Computed values

1. Ir2B2O (I4/mmm): PBE crystal density 9.98 g/cc, energy above the convex hull of competing phases 303 meV atom⁻¹, E_coh 6.66 eV per atom, total density of states (TDOS) at E_F 0.58 per eV per atom